With DFT-PBE, we obtain for the (10-10) face of Al2NP (space group R-3m) (5.5 Å thin film) a surface energy γ of 0.31 J/m2.
With DFT (r2SCAN), we obtain for the neutral point defect Va(W) in C14 W2Ni3Si (36-atom simulation cell) a density of states within about 0.4 eV of the Fermi energy of 0.846 states/eV per atom.